{"formula": "Mg₂LaZn₂Sn₂ intermetallic", "sg": "R3̄m, No. 166", "case": "(112̄0)-oriented surface, 9.4 Å film", "xc": "PBEsol", "density of states within about 0.2 eV of the Fermi level [states/eV per atom]": 0.419}
{"formula": "Nb₃Cu intermetallic", "sg": "Pm3̄n, No. 223", "xc": "HSE06", "density of states within about 0.4 eV of the Fermi level [states/eV per atom]": 0.971}
{"formula": "D019 Co₃Pt", "sg": "P6₃/mmc, No. 194", "case": "(0001)-oriented surface, 8.2 Å film", "xc": "r²SCAN+rVV10", "work function [eV]": 5.02}
{"formula": "Mg3TaPd4", "sg": "P4/mmm", "case": "Hf substituting for Ta, 1 in 4", "xc": "SevenNet-0 (machine-learned potential)", "substitution energy [eV]": -0.61}
{"formula": "AgCu8", "sg": "R-3", "case": "(10-11) surface, 7.6 Å film", "xc": "EAM (force field)", "surface energy [J/m2]": 1.50}
{"formula": "Sc12TiIn3", "sg": "P4/mmm", "case": "neutral O interstitial, 32-atom cell", "xc": "r2SCAN", "largest shift of a host atom [Å]": 0.119}
{"formula": "AgAs₃Si₂", "sg": "Cc, No. 9", "xc": "r2SCAN", "lattice constant a [Å]": 6.857, "lattice constant b [Å]": 12.05, "lattice constant c [Å]": 6.787, "density [g/cm³]": 4.839, "mean distance to the nearest neighbour [Å]": 2.375, "β of the conventional cell [°]": 107.9}
{"formula": "CsVAs2S7", "sg": "C2", "xc": "PBEsol", "formation energy [eV/atom]": -0.44}
{"formula": "delafossite AlCuO₂", "sg": "R3̄m, No. 166", "case": "P_O, 1 in 14", "xc": "r²SCANh", "remark": "doubtful: the run may have ended in a false, metastable or unconverged electronic or spin state", "calculated widest gap near the Fermi level [eV]": 1.742, "calculated gap between filled and empty levels [eV]": 0.000}
{"formula": "CaN₄Si₂Zn", "sg": "I4̄, No. 82", "case": "V_Ca⁰, 40-atom cell, from the pure elements", "xc": "PET-OMat-S (machine-learned potential)", "formation energy [eV]": 5.61}
{"formula": "Sr3Cd2P4", "sg": "C2/m", "case": "Ge substituting for P (8-fold site), 1 in 16", "xc": "MS0", "remark": "doubtful: the moment doesn't fit the electron count, so bands are partly filled on this k-mesh", "calculated gap between filled and empty levels [eV]": 0.000}
{"formula": "zirconium rhodium germanide ZrRh₆Ge₄", "sg": "P6̄m2, No. 187", "case": "Cᵢ⁰, 33-atom cell, from the pure elements", "xc": "SCAN", "remark": "doubtful: it includes the strain energy of another functional's geometry", "formation energy [eV]": 2.04}
{"formula": "HgZn3S3Te", "sg": "P3m1", "case": "P substituting for S (next to 3 Hg and 1 Zn), 1 in 12", "xc": "GAM", "substitution energy [eV]": 1.21}
{"formula": "manganese tin telluride MnSn₄Te₅", "sg": "I4, No. 79", "case": "(110)-oriented surface, 6.9 Å film", "xc": "PBEsol", "remark": "not the ground state", "ionization energy [eV]": 4.02}
{"formula": "Ti₂Rh intermetallic", "sg": "I4/mmm, No. 139", "case": "In_Rh, 20% In", "xc": "HSEsol", "density of states within about 0.4 eV of the Fermi level [states/eV per atom]": 0.421}
{"formula": "1T-NbS₂", "case": "Sb_S, 1 in 18", "xc": "SCAN+rVV10", "remark": "doubtful: it includes the strain energy of another functional's geometry", "substitution energy [eV]": 2.01}
{"formula": "Be₂SSe₄Zn₃", "sg": "I4̄m2, No. 119", "case": "Beᵢ⁰, 50-atom cell, from the pure elements", "xc": "PBEsol", "formation energy [eV]": 3.17}
{"formula": "Ta₂W₃Mo₃ intermetallic", "sg": "Pmm2, No. 25", "case": "Nb_Mo (next to 4 Mo, 2 Ta and 2 W), 1 in 12", "xc": "r2SCAN", "substitution energy [eV]": -0.07}
{"formula": "barium tin germanide BaSn₂Ge₂", "sg": "I4/mmm, No. 139", "xc": "PBEsol", "density of states within about 0.2 eV of the Fermi level [states/eV per atom]": 0.368}
{"formula": "BaZn₂InSn intermetallic", "case": "slab cut parallel to the (100) plane, about 9 Å thick (on the ordered crystal's own axes), with Ga for the outermost In", "xc": "HSE06", "work function [eV]": 3.45}
{"formula": "Ru7Co", "sg": "P-6m2", "case": "(11-20) surface, 5.4 Å film", "xc": "PBEsol", "net magnetic moment [μB/atom]": 0.23}
{"formula": "magnesium hafnium arsenide MgHfAs₂", "case": "slab cut parallel to the (112̄0) plane, about 8 Å thick (on the ordered crystal's own axes)", "xc": "PBEsol", "work function [eV]": 4.33}
{"formula": "zirconium gallium nitride Zr₂GaN", "sg": "R3m, No. 160", "case": "(112̄0)-oriented surface, 8.1 Å film", "xc": "HSE06", "calculated band gap [eV]": 0.00}
{"formula": "Y4Ag2ZnAl", "sg": "R-3m", "case": "(10-10) surface, 5.8 Å film", "xc": "HISS", "density of states within about 0.2 eV of the Fermi level [states/eV per atom]": 0.580}
{"formula": "Sc₂RuBi intermetallic", "sg": "P4/mmm, No. 123", "case": "(110)-oriented surface, 9.2 Å film", "xc": "r2SCAN", "work function [eV]": 4.05}
{"formula": "Pd₆CuGa₅ intermetallic", "sg": "P2/m, No. 10", "xc": "PET-MAD-S 1.6 (machine-learned potential)", "remark": "doubtful: it relaxed to a cell whose proportions differ from the given one's by over 8%", "shear modulus (Hill average) [GPa]": 42.68, "Young's modulus (Hill average) [GPa]": 115.5, "Poisson's ratio (Hill average)": 0.353, "longitudinal speed of sound in a polycrystal [km/s]": 4.285, "transverse speed of sound in a polycrystal [km/s]": 2.045, "elastic Debye temperature [K]": 282.4}
{"formula": "LaScTiIr₂ intermetallic", "sg": "I4̄m2, No. 119", "case": "(100)-oriented surface, 4.3 Å film", "xc": "PBEsol", "surface energy [J/m2]": 1.39}
{"formula": "yttrium palladium silicide Y₂Pd₂Si", "sg": "C2/m, No. 12", "xc": "HSE06", "density of states within about 0.4 eV of the Fermi level [states/eV per atom]": 0.464}
{"formula": "CsCl-type NpTe", "case": "(110)-oriented surface, 7.8 Å film", "xc": "r2SCAN", "net magnetic moment [μB/atom]": 2.43}
{"formula": "AcCFN₂", "sg": "P2₁/m, No. 11", "case": "(010)-oriented surface, 12.3 Å film", "xc": "r2SCAN", "mean distance to the nearest neighbour [Å]": 1.717, "distance between the film's outermost nuclei [Å]": 10.60, "shortest distance between two atoms [Å]": 1.225}
{"formula": "zirconium ruthenium germanide Zr₂RuGe₂", "sg": "P4/mbm, No. 127", "case": "(100)-oriented surface, 16.1 Å film", "xc": "HSE06", "work function [eV]": 4.02}
{"formula": "Mg₂LaPt intermetallic", "sg": "Cmcm, No. 63", "xc": "PBEsol", "volume [Å³/atom]": 22.8}